1. MgGa<sub>2</sub>S<sub>4</sub> (magnesium thiogallate) (space group Pnma): HSE06 hybrid DFT calculated band gap E<sub>g</sub> 2.93 eV